DFT results

formula, space group, case, method, remark, energy of formation [eV/atom], experiment
CsRb3Cd4O2Se4, P1, -, r²SCAN, -, -1.18, -
Mg9Si5, "P6_3/m, #176", -, r²SCAN+SOC, doubtful: it includes the strain energy of another functional's geometry, -0.13, -
BaMg6Al2, P4/mmm, -, BLYP, -, -0.17, -
ZrFe2OsB2, "Cmmm, #65", -, PBEsol, -, -0.48, -
NaLi7O8, Imm2, -, MACE-MPA-0 (machine-learned potential), -, -1.44, -
Zr3Fe2Rh, "P4/mmm, #123", -, PBEsol, -, -0.42, -
ordered SnNi2Se0.5S2.5, "Cm, #8", -, SevenNet-l3i5 (machine-learned potential), doubtful: it relaxed to a cell whose proportions differ from the given one's by over 8%, -0.35, -
Ag3BiTe4, Pmn21, -, PET-MAD-S 1.6 (machine-learned potential), -, -0.04, -
LaMn3Ge2, P63/mmc, -, PET-OMat-S (machine-learned potential), -, -0.38, -
Bi2SeSCl2, Pmc21, -, rev-vdW-DF2, -, -0.76, -
Ca2MnBr6, "C2/m, #12", -, optPBE-vdW, doubtful: it includes the strain energy of another functional's geometry, -1.93, -
Ca2RuZn6, "P-3m1, #164", -, PBEsol, -, -0.19, -
PbO2, I4/m, -, SevenNet-l3i5+D3(BJ) (machine-learned potential), -, -0.80, "PbO2 (rutile, P42/mnm): formation enthalpy -277 kJ/mol (298 K)"
ordered In0.5Al0.5P0.5Sb0.5, "P222_1, #17", -, SCAN, -, -0.29, -
Al2Si2SO5, "Cm, #8", -, r²SCAN, -, -2.53, -
BaNiSnGe2, I4mm, -, HSE06, doubtful: it includes the strain energy of another functional's geometry, -0.43, -
PtPd8Zn2, "C2/m, #12", -, PBEsol, -, -0.25, -
Pt2AsN3, "P2_1, #4", -, PET-OMAD-S (machine-learned potential), -, 0.33, -
RuNi2Cu2Al5, P4/mmm, -, PET-OMat-S (machine-learned potential), -, -0.51, -
Pb2HgO2Cl2, "C2/m, #12", -, SevenNet-l3i5 (machine-learned potential), -, -1.00, -
Cr2PdTe6, P-31m, "sheet, 1 layer", MACE-MPA-0 (machine-learned potential), doubtful: it includes the strain energy of another functional's geometry, -0.21, -
In2GaAl2As5, Imm2, -, PET-OMAD-S (machine-learned potential), -, -0.30, -
HfPd2Cu, "I4/mmm, #139", -, SevenNet-0 (machine-learned potential), -, -0.64, -
CuBiSF2, "Cmcm, #63", -, PBEsol, -, -1.34, -
Li6Nb2O7, "P-1, #2", -, LDA, doubtful: it includes the strain energy of another functional's geometry, -2.55, -
In2Ga3As4Sb, Imm2, -, PBEsol, -, -0.21, -
Nb2IrRh, "P4/mmm, #123", -, r²SCAN-L, -, -0.49, -
Y3Sc3RhSi2, P-62m, -, HSE06, doubtful: it includes the strain energy of another functional's geometry, -0.77, -
ordered GaTe0.125Se0.375S0.5, "Cm, #8", -, r²SCAN, doubtful: it includes the strain energy of another functional's geometry, -0.69, -
CuSiAsS, R3m, -, LDA, doubtful: it includes the strain energy of another functional's geometry, -0.33, -
Nb5Te, "Cmmm, #65", -, r²SCAN+SOC, doubtful: it includes the strain energy of another functional's geometry, -0.10, -
ScNiCu, "Cmcm, #63", -, r²SCAN, -, -0.37, -